First-principles data

Crystal & Symmetry & Case & Theory & Remark & Result \\
\hline
tetragonal arsenic(III) oxychloride & P4/nmm & in the unit cell of SbOCl & LDA & - & calculated lowest direct bandgap 1.561 eV \\
cubic YNi$_{2}$ & Fd$\bar{3}$m & - & HSE06 & - & density of states within about 0.2 eV of the Fermi energy 0.296 states/eV per atom \\
tetragonal Ti$_{2}$NbIn & P4/mmm & - & r2SCAN & - & ΔE$_{f}$ -0.2 eV/atom \\
trigonal SrLuPt$_{2}$Ga$_{2}$ & P$\bar{3}$m1 & - & MACE-MPA-0 (machine-learned potential) & - & lowest q = 0 optical phonon frequency ν$_{opt}$ (minus sign if imaginary) 58.16 cm-1 \\
rhombohedral titanium(II) chloride & R3m & - & HSE06+D3 & - & calculated lowest direct bandgap 1.639 eV \\
monoclinic MgPb$_{2}$I$_{6}$ & C2/m & +1.5% uniaxial deformation along [010] & optB88-vdW & - & atomic volume 42 Å³/atom \\
orthorhombic RuC$_{2}$ & Immm & - & HSE06 & - & polycrystalline shear wave velocity 4.972 km s⁻¹; θ$_{D}$^el 786.3 K \\
orthorhombic Al$_{3}$InO$_{4}$Cl$_{4}$ & Fmm2 & - & SevenNet-0+D3(BJ) (machine-learned potential) & - & atomic volume 16 Å³/atom \\
C2Nb4SSeTe2 & No. 8 & under biaxial strain of +0.5% in the (100) plane & r2SCAN+D3(BJ) & - & lowest q = 0 optical phonon frequency ν$_{opt}$ (minus sign if imaginary) 94.85 cm-1 \\
Co3Ni & Pm-3m & at 4.5 GPa & HISS & - & calculated band gap 0.0 eV \\
YZnGa3 & I4mm & - & PBEsol & - & density of states within about 0.2 eV of the Fermi energy 0.207 states/eV per atom; Hill-averaged shear modulus G$_{H}$ 10.87 GPa; aggregate Young's modulus Y (VRH) 31.23 GPa; elastic stiffness constant C$_{11}$ 89.51 GPa; elastic stiffness constant C$_{12}$ 85.50 GPa; elastic stiffness constant C$_{13}$ 61.06 GPa \\
orthorhombic In$_{3}$GaP$_{2}$As$_{2}$ & Amm2 & - & HSE06 & without LO-TO splitting & highest optical phonon frequency at Γ 332 cm-1 \\